Calculated properties

1. Ru substituting for Al at the coincidence interface of Al-terminated θ-CuAl2(001) with Ta-terminated WC-type TaN(0001), one solute atom per 1.08 nm², matched at 3:15 surface cells, rotated by 15°, TaN strained by 0.1% and -3.7%: PBEsol (remark: not checked against measurements; an idealized interface, with no sites tried inside the TaN) E_seg at the most stable segregation site, relative to a substitutional site in bulk CuAl2 (negative if bound) -0.99 eV
2. Ni substituting for Cu at the (211) twin boundary in θ-CuAl2, one solute atom per 0.74 nm²: PBEsol (remark: not checked against measurements) E_seg at the most stable segregation site, relative to a substitutional site in bulk CuAl2 (negative if bound) -0.17 eV
3. Co substituting for Al at the coincidence interface of Al-terminated θ-CuAl2(001) with Ti(0001), substituting on the most compressed Al site, one solute atom per 1.08 nm², matched at 3:15 surface cells, rotated by 15°, Ti strained by 0.1% and -3.6%: r2SCAN (remark: not checked against measurements; an idealized interface, with no sites tried inside the Ti; the partner has distorted; may depend strongly on the coverage; the host has moments that may be an artifact; the interface was relaxed in a higher electronic state) energy change on moving the solute from a substitutional site in bulk CuAl2 to the segregation site -0.90 eV
4. Ag substituting for Cu at the coincidence interface of Al-terminated θ-CuAl2(001) with TiN(001), one solute atom per 0.72 nm², matched at 1:4 surface cells, rotated by 0°, TiN strained by 0.3% and 0.3%: r2SCAN (remark: not checked against measurements; an idealized interface, with no sites tried inside the TiN) E_seg at the most stable segregation site, relative to a substitutional site in bulk CuAl2 (negative if bound) -0.25 eV